Simulation summary

CdHgZn2Se4 (space group P3m1), +4.5% shear strain between [11-20] and [1-100] by DFT-PBEsol => energy relative to the unstrained cell 2.846 meV/atom, shear stress 0.792 GPa